Compound  Space group  Case  Method  Remark  Result
AuORb  I4/mmm, #139  -  DFT-HSE06  -  formation energy -0.80 eV per atom
wolframite-type MgO₄W  -  silicon incorporated on the tungsten sublattice (Si_W), 1/4 substitution  DFT-r2SCAN  -  net spin moment of the cell 2 μB; largest spin moment on one atom 0.627 μB
Pt2ZnGe2  P-3m1  (10-10) surface, 11.2 Å film  DFT-PBEsol  -  work function 4.82 eV
KTlCu2Cl4  I222  (010) surface, 7.4 Å film  DFT-r2SCAN  doubtful: the cells may differ in a second way, such as a distortion that only some of them made, so their differences needn't come from the stated change  ionization energy 6.09 eV
MnRh₃Sc₂  P-3m1, #164  -  AM05  doubtful: it includes the strain energy of another functional's geometry  formation energy -0.71 eV per atom
Au₃Sn₃Zn  R-3, #148  -  OFR2  doubtful: it includes the strain energy of another functional's geometry  formation energy -0.06 eV per atom
MnTe  F-43m, #216  -  DFT-PBEsol  -  magnetic moment 2.42 μB per atom
CoSe₂Zr₆  P31m, #157  neutral zirconium vacancy (V_Zr) (11-fold site), 27 atoms per supercell, pure elements as reference  DFT-HSE06  doubtful: it includes the strain energy of another functional's geometry  formation energy 2.04 eV
CuIr₂Nb  -  (100) thin film, t_film ≈ 8 Å, surface ∥ parent {110}_tet, Pd replacing the outermost Cu  rev-vdW-DF2  -  work function 5.07 eV
ordered Mg₀.₅Cd₀.₅S₀.₅Se₀.₅  Cm, #8  neutral magnesium vacancy (V_Mg) (next to 1 S and 3 Se), simulation box of 36 atoms  DFT-r2SCAN  -  net spin moment of the cell 2 μB; largest spin moment on one atom 0.348 μB
Ni2AuIn  I-4m2  -  DFT-PBEsol  -  formation energy -0.07 eV per atom
Ge₂Si  C2, #5  (100) facet, 8.3 Å layer with hydrogen surface passivation  DFT-r2SCAN  doubtful: the cell isn't fully relaxed  calculated band gap 1.92 eV
Co3GaC  Pm-3m  B substituting for C, 1 in 7  DFT-PBEsol  -  density of states within about 0.4 eV of the Fermi level 0.771 states/eV per atom
Ba2Sr2SnS5  Cm  -  DFT (LDA)  -  volume 27.5 Å³ per atom
Ni₅Ti₃  P4/mmm, #123  (110) facet, film 6.5 angstroms in thickness  r2SCAN+rVV10  -  surface energy 2.25 J/m²
In3Se2S2  R3m  P substituting for S (site 1 of 2), 1 in 8  SG4  -  density of states within about 0.4 eV of the Fermi level 0.205 states/eV per atom